Computed values

compound; symmetry; case; functional; remark; surface energy γ [J m⁻²]
CsKSiF₆; F4̄3m, No. 216; (110) slab, 6.1 Å film; PET-MAD-S 1.6 (machine-learned potential); -; 0.15
calcium cyanamide (CaCN₂); R3̄m, No. 166; (112̄0) slab, 7.4 Å film; SevenNet-0 (machine-learned potential); -; 0.56
TaNbW2; C2/c; (001) surface, 6.9 Å film; PET-OMAD-S (machine-learned potential); -; 2.94
CoFe; Imma, No. 74; (010) slab, 5.9 Å film; EAM (force field); -; 1.77
MgZn2S3; R3m; (11-20) surface, 5.8 Å film; GGA-PBEsol; -; 0.54
cubic boron arsenide; -; (110) slab, 15.3 Å film; SevenNet-l3i5 (machine-learned potential); -; 1.01
GaAlAs2; Pmc21; (010) surface, 20.8 Å film; PET-OMAD-S (machine-learned potential); -; 0.69
Th2Al; I4/mcm; (101) surface, 13.5 Å film; r²SCAN+SOC; doubtful: it includes the strain energy of another functional's geometry; 1.33
2H-copper gallium oxide; -; (101̄0) slab, 12.7 Å film; GGA-PBEsol; doubtful: it includes the strain energy of another functional's geometry; 0.88
VNbO4; I41md; (110) surface, 7.0 Å film; SevenNet-0 (machine-learned potential); -; 0.83
ordered Hf₀.₅Ti₀.₅O₂; P2₁/m, No. 11; (010) slab, 5.8 Å film; PBEsol+U; doubtful: it includes the strain energy of another functional's geometry; 0.49
Ca₄PSbO; I4mm, No. 107; (100) slab, 6.8 Å film; MACE-MPA-0 (machine-learned potential); -; 0.77